At the DD-PBE0 on HSE06 geometries level, Tc on Ga's site in β-Ga2O3 (space group C2/m) (charge +2, spin 1, on the Ga site with 6 O at a mean 2.00 Å, about C1 symmetry) shows a total spin-up minus spin-down population of the Ga atoms of 0.05 electrons, a total spin-up minus spin-down population of the O atoms of 0.35 electrons and a total spin-up minus spin-down population of the Tc atoms of 1.60 electrons.
According to LAK on r²SCAN geometries, Mg-doped InSb (F-43m, 2.3×10²⁰ cm⁻³, 1.56% of In sites substituted) (periodically arranged neutral impurities, cell dimensions from r2SCAN+rVV10 for the undoped crystal, no spin-orbit interaction) (remark: not checked against measurements) has a valence band maximum relative to the Fermi level in the undoped crystal with the same hole density and a uniform neutralising background of 0.126 eV.